Simulation summary

* cobalt (Co) in P6_3/mmc, hexagonal, under a constant hydrostatic tension of 2 GPa, in tension along [0001], other stresses relaxed, stress and strain counted from the hydrostatic state: DFT-PBEsol total magnetisation of a 2-atom cell strained 0% in tension 3.16 Bohr magnetons, total magnetisation of a 2-atom cell strained 1% in tension 3.17 Bohr magnetons, total magnetisation of a 2-atom cell strained 2.5% in tension 3.19 Bohr magnetons, total magnetisation of a 2-atom cell strained 5% in tension 3.24 Bohr magnetons, total magnetisation of a 2-atom cell strained 7.5% in tension 3.28 Bohr magnetons, total magnetisation of a 2-atom cell strained 10% in tension 3.31 Bohr magnetons
* nickel (Ni) in Fm-3m, cubic, in shear on (111) along [-1-12], other stresses relaxed: DFT-PBEsol total magnetic moment per 1-atom cell at 0% shear strain 0.62 Bohr magnetons, total magnetic moment per 1-atom cell at 1.4% shear strain 0.62 Bohr magnetons, total magnetic moment per 1-atom cell at 3.5% shear strain 0.62 Bohr magnetons, total magnetic moment per 1-atom cell at 7% shear strain 0.62 Bohr magnetons, total magnetic moment per 1-atom cell at 10.5% shear strain 0.62 Bohr magnetons, total magnetic moment per 1-atom cell at 14% shear strain 0.62 Bohr magnetons